First-principles data

Task: estimate the r2SCAN result for Pd2Pt6B [Fm-3m].
Answer: B_0 235 GPa

Q: What does r2SCAN give for ErCoC₂ [Amm2]?
A: The B_0 is 188 GPa.

Q: What does r2SCAN give for TiV₃C₂P₂ [P3m1]?
A: The B_0 is 226 GPa.

Q: What does r2SCAN give for β-copper(I) thiocyanate [P6₃mc]?
A: The B_0 is 53 GPa.